First-principles data

The band of the Si-O stretch of OH bonded to Si (mixed with the motion of the slab's own bonds; bend of OH bonded to Si; the higher in wavenumber of 2 such; 6 modes per cell) at the reacting site after the step Zr-O-H* + HfCl4 → Zr-O-HfCl3* + HCl (earlier: ZrCl4 binds at O-H and loses Cl as HCl, then H2O replaces the grafted group's Cl with OH, releasing HCl (three times)) on α-cristobalite SiO2(101) with a single-silanol density of 4.9 nm⁻² (simulation cell of 1.6 nm²) was studied in DFT-PBEsol (remark: the product may have lower forms), where its average bond length for the stretching mode equals 1.628 angstrom.